Simulation summary

WReS4 (space group Cm), sheet, 2 layers
functional: DFT (LDA)
workfunction: 4.5 eV

FeNi2 (space group I4/mmm), (100) surface, 5.0 Å film
functional: DFT-PBE
workfunction: 4.4 eV